DFT results

Within r²SCAN, VLa₆N in P2/c, monoclinic is found to have a formation energy of -0.26 eV atom⁻¹.

ordered W₀.₅Mo₀.₅N₂ in P6̄m2, hexagonal was studied in r²SCAN, where its formation energy equals -0.39 eV atom⁻¹.

SnMn₃ in Pm3̄m, cubic was studied in r²SCAN, where its formation energy equals -0.06 eV atom⁻¹.

LaGa2P3 in P-1 (no spin) was studied in r2SCAN+rVV10, where its formation energy equals -0.80 eV atom⁻¹.